{"compound": "LaPt5/β-Ga2O3 (100) Schottky junction", "method": "DFT-r2SCAN", "specific interfacial energy [J/m2]": 0.56}
{"compound": "ScSi/Si (111) Schottky junction, with Ca segregation", "method": "DFT-r2SCAN", "specific interfacial energy [J/m2]": 0.53}